Computed values

Al2Zr3(100) (space group P42/mnm), 3.8 Å thick layer | DFT (LDA) | DOS near EF (about ±0.2 eV): 1.551 states/eV per atom
In4NP3 (space group P3m1), (11-20) surface, 8.0 Å film | DFT-PBEsol | ionisation energy: 5.3 eV